{"formula": "GdCrGe3", "sg": "P63/mmc", "xc": "GGA-PBEsol", "calculated band gap [eV]": 0.0}
{"formula": "LiAsBr4", "sg": "C2/m", "xc": "vdW-DF-cx", "calculated band gap [eV]": 1.9}